{"formula": "Rb2TiSi3O9", "sg": "P63/m", "case": "holes", "xc": "HSE06 with spin–orbit coupling", "Seebeck coefficient at 900 K (doping 1e+18 per cm³) [μV/K]": 856, "Seebeck coefficient at 900 K (doping 1e+19 per cm³) [μV/K]": 658, "Seebeck coefficient at 900 K (doping 1e+20 per cm³) [μV/K]": 460, "Seebeck coefficient at 900 K (doping 1e+21 per cm³) [μV/K]": 262}
{"formula": "Gd2ZnO4", "sg": "C2/m", "xc": "r2SCAN", "rms displacement along one axis at 298 K (Gd) [Å]": 0.070, "rms displacement along one axis at 298 K (Zn) [Å]": 0.128, "rms displacement along one axis at 298 K (O) [Å]": 0.084}
{"formula": "antifluorite Rb2Se", "case": "holes", "xc": "HSE06 with spin–orbit coupling", "remark": "The holes are so heavy that they may hop rather than move in bands, which the calculation assumes", "Seebeck coefficient at 900 K (doping 1e+18 per cm³) [μV/K]": 856, "Seebeck coefficient at 900 K (doping 1e+19 per cm³) [μV/K]": 658, "Seebeck coefficient at 900 K (doping 1e+20 per cm³) [μV/K]": 460, "Seebeck coefficient at 900 K (doping 1e+21 per cm³) [μV/K]": 262}
{"formula": "orthorhombic Cs2Zn3O4", "sg": "Ibam, No. 72", "xc": "r2SCAN", "rms displacement along one axis at 0 K (Cs) [Å]": 0.046, "rms displacement along one axis at 0 K (Zn) [Å]": 0.045, "rms displacement along one axis at 0 K (O) [Å]": 0.060}
{"formula": "tetragonal Nb4Co4Si7", "sg": "I4/mmm, No. 139", "xc": "r2SCAN", "superconducting temperature at other mu star (0.10) [K]": 0.50, "superconducting temperature at other mu star (0.16) [K]": 0.00}
{"formula": "trigonal CoBr2", "sg": "P-3m1, No. 164", "xc": "r2SCAN+U+rVV10 and HSE06", "static dielectric constant": 6.2}
{"formula": "monoclinic K4(CO3)2·3H2O", "sg": "C2/c, No. 15", "xc": "r2SCAN+rVV10", "remark": "without LO-TO splitting", "highest zone-center phonon frequency [cm-1]": 3353}
{"formula": "monoclinic Ca(N2H4)2(BH4)2", "sg": "C2/m, No. 12", "xc": "r2SCAN+rVV10", "highest phonon frequency [cm-1]": 3485, "highest longitudinal phonon frequency at gamma [cm-1]": 3485, "mean phonon frequency [cm-1]": 1226, "Debye temperature of the mean phonon frequency [K]": 2352, "widest phonon gap [cm-1]": 912, "zero point energy [meV/atom]": 228.0}
{"formula": "BaB2O4", "sg": "R-3c", "xc": "r2SCAN", "rms displacement along one axis at 298 K (Ba) [Å]": 0.111, "rms displacement along one axis at 298 K (B) [Å]": 0.113, "rms displacement along one axis at 298 K (O) [Å]": 0.131}
{"formula": "Li3NbO4", "sg": "P2/c", "xc": "r2SCAN", "electronic permittivity": 3.79, "ionic permittivity": 17.0, "refractive index": 1.95, "birefringence": 0.198, "reflectance below the gap": 0.103, "electronic polarisability [Å³ per formula unit]": 8.54}
{"formula": "rhombohedral LaMg3Sb3", "sg": "R-3, No. 148", "xc": "r2SCAN with spin–orbit coupling", "remark": "The undoped crystal's own electrons and holes change the coefficient by 10 μV/K or more up to 10¹⁸ per cm³ at 900 K, and the second set's often at heavier doping and lower temperature too. Those values hang on the gap, and on giving electrons and holes the same relaxation time. r2SCAN usually makes a gap too narrow. HSE06 gives these bands a gap of 0.97 eV", "undoped Seebeck coefficient with scattering by density of states (600 K) [μV/K]": 696, "undoped Seebeck coefficient with scattering by density of states (900 K) [μV/K]": 446}
{"formula": "monoclinic KHoW2O8", "sg": "C2/c, No. 15", "xc": "r2SCAN", "remark": "without LO-TO splitting", "highest zone-center phonon frequency [cm-1]": 941}
{"formula": "monoclinic Ga4SnS7", "sg": "Pc, No. 7", "case": "n-type carriers", "xc": "r2SCAN with spin–orbit coupling", "Seebeck coefficient at 600 K (doping 1e+18 per cm³) [μV/K]": -536, "Seebeck coefficient at 600 K (doping 1e+19 per cm³) [μV/K]": -340, "Seebeck coefficient at 600 K (doping 1e+20 per cm³) [μV/K]": -171, "Seebeck coefficient at 600 K (doping 1e+21 per cm³) [μV/K]": -69}
{"formula": "IrO2", "sg": "P42/mnm", "xc": "r2SCAN", "mean on site force constant (Ir) [N/m]": 668, "mean on site force constant (O) [N/m]": 316}
{"formula": "rhombohedral AuGaO2", "sg": "R-3m, No. 166", "case": "holes", "xc": "r2SCAN with spin–orbit coupling", "remark": "The undoped crystal's own electrons and holes change the coefficient by 10 μV/K or more up to 10¹⁸ per cm³ at 300 K, up to 10²⁰ at 600 K and up to 10²⁰ at 900 K, and the second set's often at heavier doping and lower temperature too. Those values hang on the gap, and on giving electrons and holes the same relaxation time. r2SCAN usually makes a gap too narrow. HSE06 gives these bands a gap of 0.94 eV", "highest power factor over relaxation time (300 K) [×10¹⁰ W/(m K² s)]": 25, "highest power factor over relaxation time (600 K) [×10¹⁰ W/(m K² s)]": 74, "highest power factor over relaxation time (900 K) [×10¹⁰ W/(m K² s)]": 120}
{"formula": "monoclinic SrLaAlS4", "sg": "P2_1/m, No. 11", "case": "n-type carriers", "xc": "r2SCAN with spin–orbit coupling", "Seebeck coefficient at 300 K (doping 1e+18 per cm³) [μV/K]": -442, "Seebeck coefficient at 300 K (doping 1e+19 per cm³) [μV/K]": -248, "Seebeck coefficient at 300 K (doping 1e+20 per cm³) [μV/K]": -89, "Seebeck coefficient at 300 K (doping 1e+21 per cm³) [μV/K]": -20}